Calculated properties

We ran DFT-r2SCAN on monoclinic Nb$_{2}$SnZnO$_{8}$ (C2/c, monoclinic) and found that its energy of formation is -2.45 eV per atom.

We ran DFT-r2SCAN on the (100) surface of Ti4VGa3 (I4/mmm) and found that its surface energy is 1.99 J/m².

We ran DFT-r2SCAN on monoclinic RuGaO$_{4}$ (P2$_{1}$/c, monoclinic) and found that its volume is 10.3 Å³ per atom.

We ran DFT-r2SCAN on a dilute P solute in cubic Ni$_{3}$CoSi$_{8}$ (Pm$\bar{3}$m, cubic) and found that its heat of solution of P is 0.54 eV, its heat of solution of P at saturation is 0.87 eV and its change of volume by one atom of P is 1.7 Å³.

We ran a learned potential, on slabs that it relaxed and DFT didn't on Sc5Hf5Ge6 (Amm2) and found that its mean surface energy of the equilibrium shape, from slabs that a learned potential relaxed and DFT didn't is 1.88 J/m², its share of the equilibrium shape on its main form of face, from slabs that a learned potential relaxed and DFT didn't is 23 %, its flatness of the equilibrium shape, from slabs that a learned potential relaxed and DFT didn't is 1.193, its elongation of the equilibrium shape, from slabs that a learned potential relaxed and DFT didn't is 1.01 and its sphericity of the equilibrium shape, from slabs that a learned potential relaxed and DFT didn't is 0.96.

When K2SrP4O12 (I-4) is calculated with DFT-r2SCAN, the energy of formation is -2.60 eV per atom.

When monoclinic SnSe$_{2}$ (P2$_{1}$/c, monoclinic) is calculated with r2SCAN+rVV10, the shear modulus is 7 GPa and the Young's modulus is 17 GPa.

When Y2MgSe4 (Fd-3m) is calculated with derived from HSE06, and from the study of doping limits (r2SCAN, against HSE06's band edges), the span between the two doping limits is 2.56 eV.